First-principles data

## Cs3RbAuI2Cl in Pm
DFT-r2SCAN results
conduction-band effective mass: 0.67 m0